Simulation summary

PET-OMAD-S (machine-learned potential) gives cubic Pb6Ir7Y4 in Im-3m (remark: without LO-TO splitting) an ω_max(Γ) of 180 cm^-1.